In3ScO6 in R-3 by GGA-PBEsol => volume 12.8 Å³ per atom
VW₂Mo₅ in I4/mmm by mBEEF => volume 15.1 Å³ per atom
CsAuZnTe₂ in Cmme by r²SCAN+D3(BJ) (remark: doubtful: it includes the strain energy of another functional's geometry) => formation energy -0.68 eV per atom
Ba₂ScAsO₆ in Fm-3m by LMBJ => mean electron effective mass 0.56 electron masses
BaAg₂HfSeS₃ in P1 by r2SCAN meta-GGA => mean electron effective mass 0.73 electron masses
Mg4NiCu in I422 by BEEF-vdW (remark: doubtful) => density of states within about 0.2 eV of the Fermi level 0.511 states/eV per atom
NaLuPo2 in R-3m, +1.6% uniaxial strain along [11-20] by vdW-DF-C09 => energy relative to the unstrained cell 1.357 meV/atom, uniaxial stress, positive in tension 0.830 GPa
YMgLaAg in F-43m by PET-MAD-S 1.6 (machine-learned potential) => volume 27.3 Å³ per atom
ZnCN₂ in R-3m by PET-OMat-S (machine-learned potential) => shear modulus (Hill average) 31.56 GPa, Young's modulus (Hill average) 85.67 GPa, elastic constant C11 126.1 GPa, elastic constant C12 54.17 GPa, elastic constant C13 70.63 GPa, elastic constant C33 359.2 GPa
TaSnSe₂ in P-6m2 by LAK => density of states within about 0.4 eV of the Fermi level 0.386 states/eV per atom
graphite (C) in P6₃/mmc, -1% uniaxial strain along [1-100] by vdW-DF3-opt1 (remark: without LO-TO splitting) => highest zone-center phonon frequency 1618 cm⁻¹ [observed: unstrained C (hexagonal graphite, P63/mmc): highest zone-centre phonon 1588 cm⁻¹ (298 K, E1u mode, infrared-active, infrared reflectance)]
SnSi₂Ge₂ in Cm, at 1 GPa by GGA-PBEsol => lowest optical phonon at the zone centre (negative if imaginary) 51.05 cm⁻¹
La₂AgCu in Amm2 by HSE06 hybrid DFT => transverse speed of sound in a polycrystal 1.360 km/s, elastic Debye temperature 151.2 K
ScHfSnN in P-3m1 by GGA-PBEsol (remark: without LO-TO splitting) => highest zone-center phonon frequency 532 cm⁻¹
MnFe₂Pt₃ in P2/m by rVV10+SOC (remark: not the ground state) => net magnetic moment 1.66 μB per atom
GeS₂ in Fdd2, -0.8% uniaxial strain along [010] by r2SCAN meta-GGA (remark: without LO-TO splitting) => highest zone-center phonon frequency 434 cm⁻¹
AlInSe₄ in C2/m by rVV10 (remark: doubtful: the cell and its end members may not have kept one structure) => energy of mixing from InSe2 and AlSe2 in the C2/m structure 20.99 meV/atom
InGa₂Al₃As₆ in P3m1, +4.5% biaxial strain in the (0001) plane, other dimensions held by HSE06 hybrid DFT => mean distance to the nearest neighbour 2.519 Å, shortest distance from Ga to its first shell of neighbours 2.509 Å, longest distance from Ga to its first shell of neighbours 2.573 Å
Hf₂GeN₄ in I-42d, -2.4% uniaxial strain along [001] by BEEF-vdW => calculated band gap 1.76 eV
alpha-GeTe, -2.4% biaxial strain in the (10-10) plane by DFT-LDA => energy relative to the unstrained cell 5.591 meV/atom, mean in-plane stress, positive in tension -1.933 GPa
CsAlSe₃ in Cc, +1.6% biaxial strain in the (001) plane, other dimensions held by B3LYP => lowest optical phonon at the zone centre (negative if imaginary) 15.14 cm⁻¹
ZrTiN₂O in C2/m by r2SCAN meta-GGA => calculated band gap 0.91 eV
MgMnNi₄Au₂N₂ in I4/mmm, -2% biaxial strain in the (100) plane by GGA-PBEsol (remark: not the ground state) => net magnetic moment 0.35 μB per atom
WMo₃S₆Te₂ in P3m1 by PBEsol+DMFT => largest lasting moment of a d shell in the paramagnet 0.010 μB, largest instantaneous moment of a d shell 1.755 μB